CaRu2P2 (I4/mmm) / r2SCAN meta-GGA / c-axis resistivity–mean free path product 14.48 10⁻¹⁶ Ω m²
BaAg<sub>2</sub>As<sub>2</sub> (I4/mmm, No. 139), in the BaPd<sub>2</sub>As<sub>2</sub> lattice / r2SCAN meta-GGA / c-axis resistivity–mean free path product 30.68 10⁻¹⁶ Ω m²